Within N12, the (10-10) surface of AlAuNiZr (space group P-3m1) (film 7.4 angstroms in thickness) is found to have a calculated E_g of 0.00 eV.

AlRbS2 (space group C2/c) was studied in HSE06 hybrid DFT, where its lowest photon energy hν with α ≥ 10 μm⁻¹ equals 5.486 eV, its R at 589 nm equals 9.472 %, its optical constant n at 589 nm equals 1.889, its imaginary refractive index (589 nm) equals 0.000, its optical constant n at 193 nm equals 2.758 and its imaginary refractive index (193 nm) equals 0.606.